1. NbP (space group I4$_1$md, no. 109): RPBE on rescaled r2SCAN geometries (remark: not checked against measurements) bulk ballistic conductance per unit area along [11$\bar{1}$] at 300 K 0.0369 ×10¹⁵ S/m²
2. Os (space group P6$_3$/mmc, no. 194): PBEsol + non-self-consistent spin-orbit coupling on rescaled r2SCAN geometries (remark: not checked against measurements) bulk ballistic conductance per unit area along [1$\bar{1}$00] at 300 K 1.09 ×10¹⁵ S/m²
3. Ru (space group P6$_3$/mmc, no. 194): PBEsol + non-self-consistent spin-orbit coupling on rescaled r2SCAN geometries (remark: not checked against measurements) bulk ballistic conductance per unit area along [2$\bar{1}$$\bar{1}$0] at 300 K 1.46 ×10¹⁵ S/m²
4. Nb (space group Im$\bar{3}$m, no. 229): RPBE on rescaled r2SCAN geometries (remark: not checked against measurements) bulk ballistic conductance per unit area along [100] at 300 K 1.89 ×10¹⁵ S/m²